Task: estimate the r2SCAN+rVV10 result for cubic SrF2(111) deposited on trigonal CaZn2P2(0001).
Answer: work of separation 0.841 J/m^2, minimum distance across the interface d_min 2.15 Å and potential step due to the interface dipole -1.30 eV

Q: What does r2SCAN+rVV10 give for trigonal HfS2(0001) deposited on hexagonal CdSe(10-10)?
A: The work of separation is 0.213 J/m^2, the minimum distance across the interface d_min is 3.11 Å and the potential step due to the interface dipole is -0.122 eV.

Q: What does r2SCAN+rVV10 give for orthorhombic SrZnO2(001) deposited on orthorhombic SrCO3(001)?
A: The work of separation is 0.928 J/m^2, the minimum distance across the interface d_min is 2.34 Å and the potential step due to the interface dipole is 1.55 eV.

Q: What does r2SCAN+rVV10 give for F-43m YNiSb(110) on Cmcm CaSO4(100)?
A: The work of separation is 0.985 J/m^2, the minimum distance across the interface d_min is 2.30 Å and the potential step due to the interface dipole is 0.158 eV.